TiNiSi-type DyPdAl / r²SCAN / 11 component of the elastic stiffness tensor in Voigt notation 144 GPa / 12 component of the elastic stiffness tensor in Voigt notation 72.7 GPa / 13 component of the elastic stiffness tensor in Voigt notation 86.0 GPa / 22 component of the elastic stiffness tensor in Voigt notation 164 GPa / 23 component of the elastic stiffness tensor in Voigt notation 88.4 GPa / 33 component of the elastic stiffness tensor in Voigt notation 149 GPa
Cu₇Ag [C2/m] / r²SCAN / 44 component of the elastic stiffness tensor in Voigt notation 82.5 GPa / 55 component of the elastic stiffness tensor in Voigt notation 44.6 GPa / 66 component of the elastic stiffness tensor in Voigt notation 75.2 GPa / 15 component of the elastic stiffness tensor in Voigt notation -22.8 GPa / 25 component of the elastic stiffness tensor in Voigt notation -2.0 GPa / 35 component of the elastic stiffness tensor in Voigt notation 22.6 GPa
La₂Mg₄CuAu [Amm2] / r²SCAN / 11 component of the elastic stiffness tensor in Voigt notation 71.6 GPa / 12 component of the elastic stiffness tensor in Voigt notation 42.6 GPa / 13 component of the elastic stiffness tensor in Voigt notation 31.7 GPa / 22 component of the elastic stiffness tensor in Voigt notation 77.5 GPa / 23 component of the elastic stiffness tensor in Voigt notation 42.7 GPa / 33 component of the elastic stiffness tensor in Voigt notation 88.8 GPa
CrSbTe₄ [C2/m] / r²SCAN+rVV10 / 44 component of the elastic stiffness tensor in Voigt notation 26.2 GPa / 55 component of the elastic stiffness tensor in Voigt notation 21.1 GPa / 66 component of the elastic stiffness tensor in Voigt notation 6.1 GPa / 15 component of the elastic stiffness tensor in Voigt notation -17.0 GPa / 25 component of the elastic stiffness tensor in Voigt notation 5.6 GPa / 35 component of the elastic stiffness tensor in Voigt notation -14.6 GPa